{"formula": "VWS2Te2", "sg": "No. 156", "case": "+4.5% biaxial strain in the (0001) plane", "xc": "r2SCAN+rVV10", "remark": "doubtful: it includes the strain energy of another functional's geometry", "energy relative to the unstrained structure [meV/atom]": 17.03}
{"formula": "Al8Cu3Ir", "sg": "No. 21", "case": "+3% biaxial strain in the (001) plane", "xc": "MACE-MPA-0 (machine-learned potential)", "energy relative to the unstrained structure [meV/atom]": 15.58, "direction-averaged in-plane stress σ_ip (positive for tension) [GPa]": 5.070}
{"formula": "AlScO3", "sg": "No. 161", "case": "+3% biaxial strain in the (0001) plane", "xc": "DFT-PBE", "energy relative to the unstrained structure [meV/atom]": 24.48, "direction-averaged in-plane stress σ_ip (positive for tension) [GPa]": 12.53}
{"formula": "InGa3Sb4", "sg": "Pmm2", "case": "+1.8% shear strain between [001] and [100]", "xc": "PBE+D3", "energy relative to the unstrained structure [meV/atom]": 0.988, "shear stress [GPa]": 0.582}
{"formula": "elpasolite LaLiCs2Cl6", "case": "+2.25% shear strain between [001] and [110]", "xc": "vdW-DF-cx", "energy relative to the unstrained structure [meV/atom]": 0.536, "shear stress [GPa]": 0.250}
{"formula": "SrNa2GeS4", "sg": "No. 121", "case": "-3% uniaxial strain along [001]", "xc": "MACE-MPA-0 (machine-learned potential)", "energy relative to the unstrained structure [meV/atom]": 3.608, "tension-positive uniaxial stress [GPa]": -1.612}
{"formula": "ordered CoNiSi0.5Ge1.5", "sg": "No. 6", "case": "+1.6% biaxial strain in the (001) plane, other dimensions held", "xc": "DFT-PBEsol", "remark": "doubtful", "energy relative to the unstrained structure [meV/atom]": 7.819}
{"formula": "MoNbTa2Se8", "sg": "No. 44", "case": "+1.2% biaxial strain in the (010) plane", "xc": "PBE+D3(BJ)", "energy relative to the unstrained structure [meV/atom]": 3.405, "direction-averaged in-plane stress σ_ip (positive for tension) [GPa]": 2.292}
{"formula": "NbTaO5", "sg": "No. 31", "case": "+3% biaxial strain in the (001) plane, other dimensions held", "xc": "DFT (LDA)", "remark": "doubtful", "energy relative to the unstrained structure [meV/atom]": 30.01}
{"formula": "ordered Cd0.5Hg0.5Te", "sg": "No. 156", "case": "+1% uniaxial strain along [11-20], other dimensions held", "xc": "Stillinger-Weber (force field)", "energy relative to the unstrained structure [meV/atom]": 0.717, "tension-positive uniaxial stress [GPa]": 0.661}
{"formula": "ordered Al0.5Ga1.5O3", "sg": "No. 146", "case": "-1% biaxial strain in the (0001) plane", "xc": "GFN1-xTB (tight binding)", "energy relative to the unstrained structure [meV/atom]": 1.972, "direction-averaged in-plane stress σ_ip (positive for tension) [GPa]": -3.111}
{"formula": "BiSb3Se2Te4", "sg": "No. 160", "case": "-4.5% biaxial strain in the (0001) plane", "xc": "PBE+D3(BJ)", "energy relative to the unstrained structure [meV/atom]": 32.13, "direction-averaged in-plane stress σ_ip (positive for tension) [GPa]": -3.907}